First-principles data

According to MACE-MPA-0 (machine-learned potential), AlSc<sub>5</sub>YN<sub>7</sub> (R3m, No. 160) has a C<sub>44</sub> of 136.5 GPa, an isotropic Poisson ratio (VRH) of 0.205, a longitudinal wave speed c<sub>L</sub> in a polycrystal of 9.147 km s⁻¹, a shear sound speed (polycrystalline) of 5.571 km s⁻¹ and a Debye temperature Θ<sub>D</sub> from the average sound velocity of 810.8 K.